Calculated properties

We ran GGA-PBEsol on NiAgCu$_{2}$(11-20) in R3m (7.9 Å film) and found that its surface energy is 1.61 J m⁻².
We ran WC on TiCo$_{3}$(100) in I4/mmm (5.3 Å film) (remark: doubtful: it includes the strain energy of another functional's geometry) and found that its surface energy is 3.08 J m⁻².
When the (10-10) surface of Mg5Y in R32 (9.6 Å film) is calculated with GGA-PBEsol, the surface energy is 0.87 J m⁻².
We ran HSE on CsCrTe$_{2}$(11-20) in R-3m (6.2 Å film) (remark: doubtful: it includes the strain energy of another functional's geometry) and found that its surface energy is 0.29 J m⁻².
We ran r²SCAN on Hg$_{3}$ZnSe$_{4}$(100) in I-42m (12.0 Å film) and found that its surface energy is 0.42 J m⁻².
We ran r²SCAN+D4 on SrLa$_{2}$(10-11) in P-3m1 (9.3 Å film) and found that its surface energy is 0.66 J m⁻².
When In$_{2}$AlAs$_{3}$(100) in C2 (18.9 Å film) is calculated with BLYP (remark: doubtful: it includes the strain energy of another functional's geometry), the surface energy is 0.46 J m⁻².
We ran EAM (force field) on CoNi$_{5}$(101) in P4/mmm (11.9 Å film) and found that its surface energy is 2.08 J m⁻².
When RhPdZnAl(110) in P4mm (6.4 Å film) is calculated with r²SCAN, the surface energy is 1.68 J m⁻².
We ran HSE on the (010) surface of Zr5NbC6 in C2/m (4.9 Å film) (remark: doubtful: it includes the strain energy of another functional's geometry) and found that its surface energy is 3.61 J m⁻².
We ran r²SCAN+D3(BJ) on VMoRu(100) in P4/nmm (6.0 Å film) and found that its surface energy is 3.56 J m⁻².
We ran HISS on Pt$_{2}$Ni$_{8}$Ga(110) in C2/m (10.4 Å film) (remark: doubtful: it includes the strain energy of another functional's geometry) and found that its surface energy is 1.46 J m⁻².
We ran HSE on WCoGe(10-10) in P-62m (10.4 Å film) (remark: doubtful: it includes the strain energy of another functional's geometry) and found that its surface energy is 2.56 J m⁻².
We ran LDA on ZrNbNiP(010) in P2$_{1}$/m (3.6 Å film) (remark: doubtful: it includes the strain energy of another functional's geometry) and found that its surface energy is 2.54 J m⁻².
We ran HSE on RbNaHgF$_{6}$(11-20) in P312 (8.8 Å film) (remark: doubtful: it includes the strain energy of another functional's geometry) and found that its surface energy is 0.01 J m⁻².
When the (100) surface of BaInP in Pnma (3.8 Å film) is calculated with r²SCAN+SOC (remark: doubtful: it includes the strain energy of another functional's geometry), the surface energy is 0.56 J m⁻².
We ran HSE on the (100) surface of TlPbBr3 in Cmcm (8.7 Å film) and found that its surface energy is 0.14 J m⁻².
When Y$_{5}$Ir$_{4}$Ni(110) in P4/mmm (4.7 Å film) is calculated with HSE (remark: doubtful: it includes the strain energy of another functional's geometry), the surface energy is 1.23 J m⁻².
When the (100) surface of U2Fe2Sn in P4/mbm (10.8 Å film) is calculated with GGA-PBEsol, the surface energy is 1.85 J m⁻².
When the (010) surface of Cu2Ni3Sn2 in Cm (5.8 Å film) is calculated with GGA-PBEsol, the surface energy is 1.25 J m⁻².
When the (11-20) surface of SrPt2Si in P6222 (4.1 Å film) is calculated with HSE (remark: doubtful: it includes the strain energy of another functional's geometry), the surface energy is 1.22 J m⁻².
When Sc$_{6}$FeSe$_{2}$(10-10) in P-62m (12.7 Å film) is calculated with PET-OMat-S (machine-learned potential), the surface energy is 0.48 J m⁻².
We ran HSE on YNi$_{4}$ZnSn$_{2}$(11-20) in R-3m (10.5 Å film) (remark: doubtful: it includes the strain energy of another functional's geometry) and found that its surface energy is 1.33 J m⁻².
When InGaTe$_{3}$(001) in P2$_{1}$/c (22.1 Å film) is calculated with HSE, the surface energy is 0.25 J m⁻².
We ran LDA on Sr$_{2}$Pb(001) in Pnma (20.2 Å film) (remark: doubtful: it includes the strain energy of another functional's geometry) and found that its surface energy is 0.70 J m⁻².
When Y$_{2}$CoZn(110) in P4/mmm (9.6 Å film) is calculated with r²SCAN (remark: doubtful: it includes the strain energy of another functional's geometry), the surface energy is 1.30 J m⁻².
When Ti$_{2}$CoNi$_{2}$Si$_{4}$(11-20) in P3m1 (5.8 Å film) is calculated with r²SCAN+rVV10, the surface energy is 2.38 J m⁻².
When orthorhombic WP(010) (9.7 Å film) is calculated with LDA (remark: doubtful: it includes the strain energy of another functional's geometry), the surface energy is 2.42 J m⁻².
When the (11-20) surface of Sc2Zr3Zn2 in R3m (11.9 Å film) is calculated with HSE03 (remark: doubtful: it includes the strain energy of another functional's geometry), the surface energy is 1.55 J m⁻².
We ran GGA-PBEsol on IrBiO$_{4}$(001) in P2$_{1}$/c (11.0 Å film) and found that its surface energy is 0.81 J m⁻².
We ran PET-MAD-S 1.6+D3(BJ) (machine-learned potential) on Ca$_{2}$BiF(001) in P2$_{1}$/c (10.3 Å film) and found that its surface energy is 0.47 J m⁻².
When AuGaSe$_{2}$(101) in P4$_{2}$/m (4.4 Å film) is calculated with GGA-PBEsol, the surface energy is 0.29 J m⁻².